RuO(OH) adsorbed on the Ru(10-15) surface by rev-vdW-DF2 => shortest bond from adsorbate Ru to surface Ru 2.52 Å, nearest surface Ru distance from adsorbate O 2.05 Å, d_max(Ru-O) within the adsorbate 2.04 Å, O–H bond length in the adsorbate 0.98 Å